First-principles data

formula	space group	case	functional	remark	result
silver replacing nickel at a Σ5 (310)[001] symmetrical tilt boundary in CsCl-structured NiAl	-	3.86 solute atoms per nm²	PBEsol + Landauer transport	the same calculation in r2SCAN missed its lab check on pure metals' clean boundaries; may not be converged	ΔγGB (specific resistance change from the clean GB) 0.125 fΩ m²; AR 0.681 fΩ m²; average probability of electron reflection 40.6 %; Landauer conductance per unit cross-sectional area 0.5971 ×10¹⁵ S/m²
adlayer of acac on Si-terminated PtSi(011) (axes b < a < c)	-	1.58 nm² cell, acac: acetylacetonate	rev-vdW-DF2	not checked against measurements; lies above a mixture of thinner and denser layers in rev-vdW-DF2	ΔEf per adsorbate at θ = 3.2 nm⁻² (ref. CH₄(g), H₂O(g), H₂(g)) 3.74 eV
Lu₅Si₃	P6₃/mcm, no. 193	r2SCAN structure	r2SCAN + spin-orbit coupling	-	ballistic conductance per unit area across the (0001) plane 0.220 ×10¹⁵ S/m²; ballistic conductance per unit area across the (10-10) plane 0.187 ×10¹⁵ S/m²; ballistic conductance per unit area across the (11-20) plane 0.187 ×10¹⁵ S/m²; ballistic conductance per unit area across the (10-11) plane 0.210 ×10¹⁵ S/m²
gas-phase dissociation InMe(PH3) → InMe + PH3	-	-	ωB97M-V//ωB97X-D3(BJ)	not checked against measurements	energy required to break the bond at T = 0 K 0.13 eV